Within DFT (r2SCAN), PbSn2ZnS4 in Cm (+3% biaxial strain in the (100) plane, other dimensions held) is found to have an energy relative to the unstrained cell of 9.671 meV/atom and a mean in-plane stress, positive in tension of 1.866 GPa.